Calculations on a Si dangling bond (backed by three Si) with added Br near the interface of HfO2 on Si(001) (0.6 Å into the Si from interface 1, the upper (001) face of Si against HfO2) with HISS (remark: one site in one model; the site was built around H, so may be tight; a lower structure may be missing; not checked against measurements) yield an energy released on binding a free Br atom, with the defect in charge state 0 both before and after of 2.23 eV, a binding energy relative to an isolated Br atom with the Fermi level at Si midgap (positive = bound) of 2.23 eV and a Br detachment energy to a free atom (electron chemical potential at the Si conduction band bottom, positive if bound) of 2.01 eV.
With DFT-r2SCAN, we obtain for a Si dangling bond (backed by three Si) with added Br near the interface of SiO2 on Si0.75Ge0.25(001) strained to Si (0.8 angstroms inside the Si$_{0.75}$Ge$_{0.25}$ from interface 2) (remark: one site in one model; the site was built around H, so may be tight; a lower structure may be missing; not checked against measurements) an energy released on binding a free Br atom, with the defect in charge state 0 both before and after of 2.57 eV, an E$_{bind}$(Br) (relative to the isolated atom, ε$_{F}$ at the VBM of Si$_{0.75}$Ge$_{0.25}$, positive if exothermic) of 2.57 eV, a binding energy relative to an isolated Br atom with the Fermi level at midgap of Si$_{0.75}$Ge$_{0.25}$ (positive = bound) of 2.57 eV and a Br removal energy referenced to the free atom at E$_{F}$ = E$_{v}$ + E$_{g}$ of Si$_{0.75}$Ge$_{0.25}$ (positive if bound) of 2.44 eV.